Simulation summary

When a gas-phase ligand-exchange intermediate (reactants MoOCl4 + AlH(CH3)2, products MoH(O)Cl3 + Al(CH3)2Cl) (spin singlet, original and newly formed bonds coexisting) is calculated with PW6B95-D3(BJ)//ωB97X-D3(BJ) (ωB97X-V for some structures) (remark: not checked against measurements), the enthalpy minus the summed enthalpies of the isolated reactants, all at 298 K is -111.5 kJ mol⁻¹.
When the product complex of the vapor-phase ligand redistribution AlH(CH3)2 + Al(C2H5)3 → Al(C2H5)(CH3)2 + AlH(C2H5)2 (in the singlet electronic state) is calculated with PW6B95-D3(BJ)//ωB97X-D3(BJ) (remark: not checked against measurements), the enthalpy minus the summed enthalpies of the isolated reactants, all at 298 K is -125.8 kJ mol⁻¹.
When the reactant complex of the gas-phase abstraction Ir(EtCp)(cod) + H → Ir(cyclo[C(CHCH3)CHCHCHCH])(cod) + H2 (doublet; cod: 1,5-cyclooctadiene) is calculated with ωB97M-V//ωB97X-D3(BJ) (remark: not checked against measurements), the enthalpy minus the summed enthalpies of the isolated reactants, all at 298 K is 0.9 kJ mol⁻¹.
We ran r2SCAN-D4//ωB97X-D3(BJ) on the product complex of the gas-phase reaction Si(CH3)2(N(CH3)2)2 + Si(OH)2(OSiH3)2 → Si(CH3)2(N(CH3)2)(OSi(OH)(OSiH3)2) + HN(CH3)2 (singlet; second reactant: a molecular model of a geminal silanol; surface modeled: silica) (remark: not checked against measurements) and found that its enthalpy minus the summed enthalpies of the isolated reactants, all at 298 K is -128.4 kJ mol⁻¹.
We ran r2SCAN-D4//ωB97X-D3(BJ) on the reactant complex of the gas-phase oxygen transfer MoOCl3 + CO → MoCl3 + CO2 (spin-1/2 state) (remark: not checked against measurements) and found that its enthalpy minus the summed enthalpies of the isolated reactants, all at 298 K is -54.0 kJ mol⁻¹.
When the reactant-complex minimum on the gas-phase potential energy surface for the oxidative addition PtCl2(CO)2 + CH3CH2I → Pt(C2H5)Cl2I(CO)2 (in the singlet electronic state) is calculated with ωB97M-V//ωB97X-D3(BJ) (remark: not checked against measurements), the enthalpy minus the summed enthalpies of the isolated reactants, all at 298 K is -26.7 kJ mol⁻¹.
We ran r2SCAN-D4//ωB97X-D3(BJ) on the association complex formed by WF6 and Al(CH3)2Cl in the gas phase before they exchange ligands to yield WClF5 and Al(CH3)2F (in the singlet electronic state) (remark: not checked against measurements) and found that its enthalpy minus the summed enthalpies of the isolated reactants, all at 298 K is -22.6 kJ mol⁻¹.
We ran PBE0-D3(BJ)//ωB97X-D3(BJ) on the reactant complex of the gas-phase oxidative addition RhCl(CO) + SiH2Cl2 → Rh(SiH2Cl)Cl2(CO) (triplet) (remark: not checked against measurements) and found that its enthalpy minus the summed enthalpies of the isolated reactants, all at 298 K is -38.4 kJ mol⁻¹.
When the prereaction complex for the insertion MoCl4(g) + SiF2(g) → Mo(SiClF2)Cl3(g) (triplet state) is calculated with PW6B95-D3(BJ)//ωB97X-D3(BJ) (remark: not checked against measurements), the enthalpy minus the summed enthalpies of the isolated reactants, all at 298 K is -27.7 kJ mol⁻¹.
We ran r2SCAN-D4//ωB97X-D3(BJ) on the reactant complex of the gas-phase reaction Si(CH3)3(N(CH3)2) + cyclo[OSiH2OSiH2OSiH2] → Si(CH3)3(OSiH2OSiH2OSiH2N(CH3)2) (singlet; second reactant: a molecular model of a siloxane ring of three Si; surface modeled: silica) (remark: not checked against measurements) and found that its enthalpy minus the summed enthalpies of the isolated reactants, all at 298 K is -20.9 kJ mol⁻¹.
When the reactant complex of the gas-phase reaction Hf(CH3O)3Cp + Si(O)(OSiH3)2 → Hf(OSi(OSiH3)2(cyclo[CHCHCHCHCH]))(CH3O)3 (singlet; second reactant: a molecular model of a silanone, which is an Si=O; surface modeled: silica) is calculated with r2SCAN-D4//ωB97X-D3(BJ) (remark: not checked against measurements), the enthalpy minus the summed enthalpies of the isolated reactants, all at 298 K is -61.3 kJ mol⁻¹.
When the reactant complex of the gas-phase ligand exchange SiH3N(CH3)2 + AlH(CH3)2 → SiH4 + Al(N(CH3)2)(CH3)2 (in the singlet electronic state) is calculated with ωB97M-V//ωB97X-D3(BJ) (remark: not checked against measurements), the enthalpy minus the summed enthalpies of the isolated reactants, all at 298 K is -101.4 kJ mol⁻¹.
When an intermediate of the gas-phase ligand exchange Mo(CH2CHCH2)Cp(CO)2 + AlH3 → MoH(CH2CHCH2)(CO)2 + AlH2Cp (spin singlet, original and newly formed bonds coexisting) is calculated with r2SCAN-D4//ωB97X-D3(BJ) (remark: not checked against measurements), the enthalpy minus the summed enthalpies of the isolated reactants, all at 298 K is -42.8 kJ mol⁻¹.
When a gas-phase ligand-exchange intermediate (reactants MoOF4 + AlH3, products MoH(O)F3 + AlH2F) (spin singlet, original and newly formed bonds coexisting) is calculated with r2SCAN-D4//ωB97X-D3(BJ) (ωB97X-V for some structures) (remark: not checked against measurements), the enthalpy minus the summed enthalpies of the isolated reactants, all at 298 K is -130.7 kJ mol⁻¹.
When the reactant complex of the gas-phase oxidative addition RhCl(CO) + CH4 → RhH(CH3)Cl(CO) (triplet) is calculated with r2SCAN-D4//ωB97X-D3(BJ) (remark: not checked against measurements; a structure keeps a stray imaginary mode), the enthalpy minus the summed enthalpies of the isolated reactants, all at 298 K is -14.5 kJ mol⁻¹.
We ran PBE0-D3(BJ)//ωB97X-D3(BJ) (ωB97X-V for some structures) on the reactant complex of the gas-phase oxidative addition Ru(PhEt) + H2O → RuH(PhEt)(OH) (triplet; PhEt: ethylbenzene) (remark: not checked against measurements) and found that its enthalpy minus the summed enthalpies of the isolated reactants, all at 298 K is -46.5 kJ mol⁻¹.
When the complex between the products WF5 and SiF(OSiH3)3 of the gas-phase reaction of WF6 with Si(OSiH3)3 (doublet; second reactant: a molecular model of an E′ centre, which is a threefold Si with an unpaired electron; surface modeled: silica) is calculated with PW6B95-D3(BJ)//ωB97X-D3(BJ) (ωB97X-V for some structures) (remark: not checked against measurements; strong spin-orbit coupling is left out), the enthalpy minus the summed enthalpies of the isolated reactants, all at 298 K is -293.2 kJ mol⁻¹.
When an intermediate in the Ir(SiH3)(CO)3 + CH3CHCH2 channel of the gas-phase Ir(CH2CHCH2)(CO)3 + SiH4 reaction (singlet, Ir–C not yet broken, Ir–Si already formed, no other reacting bond present) is calculated with PW6B95-D3(BJ)//ωB97X-D3(BJ) (remark: not checked against measurements), the enthalpy minus the summed enthalpies of the isolated reactants, all at 298 K is -29.9 kJ mol⁻¹.
We ran PBE0-D3(BJ)//ωB97X-D3(BJ) on the prereaction complex for the insertion MoO2F2(g) + SiCl2(g) → MoO2(SiCl2F)F(g) (in the singlet electronic state) (remark: not checked against measurements) and found that its enthalpy minus the summed enthalpies of the isolated reactants, all at 298 K is -54.4 kJ mol⁻¹.
We ran r2SCAN-D4//ωB97X-D3(BJ) on the product complex of the gas-phase abstraction MoO2Br2 + CH3 → MoO2Br + CH3Br (doublet) (remark: not checked against measurements) and found that its enthalpy minus the summed enthalpies of the isolated reactants, all at 298 K is 22.2 kJ mol⁻¹.
We ran r2SCAN-D4//ωB97X-D3(BJ) on a gas-phase ligand-exchange intermediate (reactants HfCl4 + BH3, products HfHCl3 + BH2Cl) (spin singlet, original and newly formed bonds coexisting) (remark: not checked against measurements) and found that its enthalpy minus the summed enthalpies of the isolated reactants, all at 298 K is -80.9 kJ mol⁻¹.
We ran ωB97M-V//ωB97X-D3(BJ) (ωB97X-V for some structures) on the product complex of the gas-phase oxygen transfer Ru(PhEt) + N2O → RuO(PhEt) + N2 (triplet; PhEt: ethylbenzene) (remark: not checked against measurements) and found that its enthalpy minus the summed enthalpies of the isolated reactants, all at 298 K is -296.0 kJ mol⁻¹.
When the initial complex formed between CuCl and CH3OH in the gas phase before protolytic cleavage to Cu(CH3O) and HCl (in the singlet electronic state) is calculated with ωB97M-V//ωB97X-D3(BJ) (remark: not checked against measurements), the enthalpy minus the summed enthalpies of the isolated reactants, all at 298 K is -114.4 kJ mol⁻¹.
When the reactant-complex minimum on the gas-phase potential energy surface for the oxidative addition Ni(PF3)3 + NH3 → NiH(NH2)(PF3)3 (in the singlet electronic state) is calculated with PBE0-D3(BJ)//ωB97X-D3(BJ) (remark: not checked against measurements), the enthalpy minus the summed enthalpies of the isolated reactants, all at 298 K is -97.4 kJ mol⁻¹.